Computed values

MnNi6Ir (space group P4/mmm) by r²SCAN -> Mn 3d projected DOS at the Fermi level (states/eV per Mn atom) 0.20, Ni 3d projected DOS at the Fermi level (states/eV per Ni atom) 0.91, Ir 5d projected DOS at the Fermi level (states/eV per Ir atom) 1.26
Ca-Ag-Al compound Ca2Ag5Al5 (space group Amm2) by r²SCAN -> Ca 3d projected DOS at the Fermi level (states/eV per Ca atom) 0.35, Ag 4d projected DOS at the Fermi level (states/eV per Ag atom) 0.039, Al 3p projected DOS at the Fermi level (states/eV per Al atom) 0.28
Sc-Mg-Ni compound Sc2MgNi3 (space group P4/mmm) by r²SCAN -> Sc 3d projected DOS at the Fermi level (states/eV per Sc atom) 0.50, Ni 3d projected DOS at the Fermi level (states/eV per Ni atom) 0.47
zirconium titanium nickel arsenide Zr2TiNi4As4 (space group Pm) by r²SCAN -> Zr 4d projected DOS at the Fermi level (states/eV per Zr atom) 0.31, Ti 3d projected DOS at the Fermi level (states/eV per Ti atom) 0.66, Ni 3d projected DOS at the Fermi level (states/eV per Ni atom) 0.23, As 4s projected DOS at the Fermi level (states/eV per As atom) 0.007, As 4p projected DOS at the Fermi level (states/eV per As atom) 0.078
nickel rhodium zinc nitride Ni2RhZnN (space group P4/mmm) by r²SCAN -> Ni 3d projected DOS at the Fermi level (states/eV per Ni atom) 0.88, Rh 4d projected DOS at the Fermi level (states/eV per Rh atom) 1.09, Zn 3d projected DOS at the Fermi level (states/eV per Zn atom) 0.003, N 2p projected DOS at the Fermi level (states/eV per N atom) 0.53
Sc2MgHf (space group R-3m) by r²SCAN -> Sc 3d projected DOS at the Fermi level (states/eV per Sc atom) 0.76, Hf 5d projected DOS at the Fermi level (states/eV per Hf atom) 0.85
Sc-Rh-Zn compound Sc6Rh2Zn (space group Immm) by r²SCAN -> Sc 3d projected DOS at the Fermi level (states/eV per Sc atom) 1.11, Rh 4d projected DOS at the Fermi level (states/eV per Rh atom) 0.23, Zn 3d projected DOS at the Fermi level (states/eV per Zn atom) 0.022
La2U2Se9 (space group Pmma) by r²SCAN+rVV10 -> La 5d projected DOS at the Fermi level (states/eV per La atom) 0.025, La 4f projected DOS at the Fermi level (states/eV per La atom) 0.018, U 6d projected DOS at the Fermi level (states/eV per U atom) 0.043, U 5f projected DOS at the Fermi level (states/eV per U atom) 0.66, Se 4p projected DOS at the Fermi level (states/eV per Se atom) 0.11
Au2GeSb (space group Pmmn) by r²SCAN -> Au 5d projected DOS at the Fermi level (states/eV per Au atom) 0.12, Ge 4s projected DOS at the Fermi level (states/eV per Ge atom) 0.076, Ge 4p projected DOS at the Fermi level (states/eV per Ge atom) 0.50, Sb 5s projected DOS at the Fermi level (states/eV per Sb atom) 0.042, Sb 5p projected DOS at the Fermi level (states/eV per Sb atom) 0.59
titanium ruthenium gallium boride Ti2Ru5GaB2 (space group P4/mbm) by r²SCAN -> Ti 3d projected DOS at the Fermi level (states/eV per Ti atom) 0.51, Ru 4d projected DOS at the Fermi level (states/eV per Ru atom) 0.71, Ga 4s projected DOS at the Fermi level (states/eV per Ga atom) 0.005, Ga 4p projected DOS at the Fermi level (states/eV per Ga atom) 0.15, B 2p projected DOS at the Fermi level (states/eV per B atom) 0.076
Nb-V-W-Mo compound NbV2WMo5 (space group Cmc21) by r²SCAN -> Nb 4d projected DOS at the Fermi level (states/eV per Nb atom) 0.41, V 3d projected DOS at the Fermi level (states/eV per V atom) 0.65, W 5d projected DOS at the Fermi level (states/eV per W atom) 0.31, Mo 4d projected DOS at the Fermi level (states/eV per Mo atom) 0.38
Ba-Mg-Ag-Al compound Ba2Mg6AgAl (space group R-3m) by r²SCAN -> Ba 5d projected DOS at the Fermi level (states/eV per Ba atom) 0.86, Ag 4d projected DOS at the Fermi level (states/eV per Ag atom) 0.025, Al 3p projected DOS at the Fermi level (states/eV per Al atom) 0.38
W-Rh-Ga compound WRh5Ga4 (space group P4/mmm) by r²SCAN -> W 5d projected DOS at the Fermi level (states/eV per W atom) 0.69, Rh 4d projected DOS at the Fermi level (states/eV per Rh atom) 0.44, Ga 4s projected DOS at the Fermi level (states/eV per Ga atom) 0.037, Ga 4p projected DOS at the Fermi level (states/eV per Ga atom) 0.13
tin molybdenum sulfide Sn2Mo15S19 (space group P63/m) by r²SCAN -> Sn 5s projected DOS at the Fermi level (states/eV per Sn atom) 0.028, Sn 5p projected DOS at the Fermi level (states/eV per Sn atom) 0.21, Mo 4d projected DOS at the Fermi level (states/eV per Mo atom) 0.67, S 3p projected DOS at the Fermi level (states/eV per S atom) 0.22
silver tin telluride Ag2SnTe3 (space group Fdd2) by r²SCAN+rVV10 -> Ag 4d projected DOS at the Fermi level (states/eV per Ag atom) 0.003, Sn 5s projected DOS at the Fermi level (states/eV per Sn atom) 0.00, Sn 5p projected DOS at the Fermi level (states/eV per Sn atom) 0.001, Te 5s projected DOS at the Fermi level (states/eV per Te atom) 0.00, Te 5p projected DOS at the Fermi level (states/eV per Te atom) 0.008
lanthanum copper germanide La4CuGe3 (space group Pmm2) by r²SCAN -> La 5d projected DOS at the Fermi level (states/eV per La atom) 0.69, La 4f projected DOS at the Fermi level (states/eV per La atom) 0.065, Cu 3d projected DOS at the Fermi level (states/eV per Cu atom) 0.082, Ge 4s projected DOS at the Fermi level (states/eV per Ge atom) 0.019, Ge 4p projected DOS at the Fermi level (states/eV per Ge atom) 0.22
Ag-Au-Ga compound Ag4Au2Ga (space group Cmmm) by r²SCAN -> Ag 4d projected DOS at the Fermi level (states/eV per Ag atom) 0.046, Au 5d projected DOS at the Fermi level (states/eV per Au atom) 0.084, Ga 4s projected DOS at the Fermi level (states/eV per Ga atom) 0.060, Ga 4p projected DOS at the Fermi level (states/eV per Ga atom) 0.62
Y2Rh2Au (space group P4/mbm) by r²SCAN -> Y 4d projected DOS at the Fermi level (states/eV per Y atom) 0.52, Rh 4d projected DOS at the Fermi level (states/eV per Rh atom) 0.47, Au 5d projected DOS at the Fermi level (states/eV per Au atom) 0.11
calcium zinc ruthenium oxide Ca2ZnRuO6 (space group C2/m) by r²SCAN -> Ca 3d projected DOS at the Fermi level (states/eV per Ca atom) 0.060, Zn 3d projected DOS at the Fermi level (states/eV per Zn atom) 0.044, Ru 4d projected DOS at the Fermi level (states/eV per Ru atom) 1.61, O 2p projected DOS at the Fermi level (states/eV per O atom) 0.41
palladium bismuth telluride Pd2BiTe (space group Pbcm) by r²SCAN -> Pd 4d projected DOS at the Fermi level (states/eV per Pd atom) 0.28, Bi 6s projected DOS at the Fermi level (states/eV per Bi atom) 0.057, Bi 6p projected DOS at the Fermi level (states/eV per Bi atom) 0.45, Te 5s projected DOS at the Fermi level (states/eV per Te atom) 0.037, Te 5p projected DOS at the Fermi level (states/eV per Te atom) 0.55
Mn6GeSi (space group P4/mmm) by r²SCAN -> Mn 3d projected DOS at the Fermi level (states/eV per Mn atom) 0.50, Ge 4s projected DOS at the Fermi level (states/eV per Ge atom) 0.002, Ge 4p projected DOS at the Fermi level (states/eV per Ge atom) 0.095, Si 3p projected DOS at the Fermi level (states/eV per Si atom) 0.088
Ta4Nb3Sn (space group P4/mmm) by r²SCAN -> Ta 5d projected DOS at the Fermi level (states/eV per Ta atom) 0.96, Nb 4d projected DOS at the Fermi level (states/eV per Nb atom) 0.90, Sn 5s projected DOS at the Fermi level (states/eV per Sn atom) 0.074, Sn 5p projected DOS at the Fermi level (states/eV per Sn atom) 0.21
BiIn2SbTe4 (space group P2/m) by r²SCAN+rVV10 -> Te 5s projected DOS at the Fermi level (states/eV per Te atom) 0.007, Te 5p projected DOS at the Fermi level (states/eV per Te atom) 0.016
CaY4Pt5 (space group P4/mmm) by r²SCAN -> Ca 3d projected DOS at the Fermi level (states/eV per Ca atom) 0.34, Y 4d projected DOS at the Fermi level (states/eV per Y atom) 0.51, Pt 5d projected DOS at the Fermi level (states/eV per Pt atom) 0.19